First-principles data

We ran hybrid DFT (HSE06) on an O vacancy near the interface of orthorhombic Hf0.5Zr0.5O2(100) on amorphous Al2O3 (2.8 Å into the orthorhombic Hf0.5Zr0.5O2 from interface 2, at a site bonded to 2 Hf + 2 Zr) (remark: one site in one model; this method missed its lab check; includes rebonding) and found that its vertical level above valence band of orthorhombic Hf0.5Zr0.5O2 (charge +2 to +1) is 5.20 eV, its relaxation energy after the vertical transition (charge +2 to +1) is 1.38 eV, its vertical level above valence band of orthorhombic Hf0.5Zr0.5O2 (charge +1 to +2) is 2.34 eV, its relaxation energy after the vertical transition (charge +1 to +2) is 1.47 eV and its mass-weighted displacement ΔQ between the charge states (+2/+1) is 5.0 amu^½ Å.